Computed values

1. Be on Ta's site in amorphous Ta40W35Si25, mean over sites: DFT-r2SCAN (remark: not checked against measurements; a learned potential made the glass; only 2 sites gave a value; sites were chosen for an easy hop of the host's atom) binding energy of the solute–V_Ta pair at neighbouring sites (positive = bound) -0.13 eV, E_m into a neighbouring V_Ta 0.26 eV, vacancy-mechanism activation energy referenced to Ta self-diffusion, ΔE_m − E_b with E_b positive for attraction -0.55 eV